Sn2Pt2S3Se5 in No. 156, In substitutional on Pt (next to 6 Se), site fraction 1/6 by rVV10 -> a 3.821 angstrom, length of lattice vector c 22.25 angstrom, average bond length at the dopant site (6 nearest neighbors) 2.766 angstrom, ΔV/V (per-atom volumes) 1.581 %
sanmartinite (ZnWO4), As substitutional on O (2-fold site), site fraction 1/16 by r2SCAN -> a 4.800 angstrom, lattice parameter b 7.104 angstrom, length of lattice vector c 4.818 angstrom, mean shortest interatomic distance from the doping site 2.356 angstrom, ΔV/V (per-atom volumes) 24.70 %
SnSe in No. 139 by r2SCAN -> a 4.269 angstrom, length of lattice vector c 13.04 angstrom, density ρ 5.525 g cm⁻³, average nearest-neighbor distance ⟨dNN⟩ 2.702 angstrom, minimum nearest-neighbour distance 2.702 angstrom; vs measured: SnSe (Pnma): density 6.18 g/cm³ (theoretical (fully dense) density)
Pd2AuAgSn4 in No. 164 by r2SCAN -> a 4.191 angstrom, length of lattice vector c 11.25 angstrom, density ρ 9.627 g cm⁻³, average nearest-neighbor distance ⟨dNN⟩ 2.758 angstrom, minimum nearest-neighbour distance 2.731 angstrom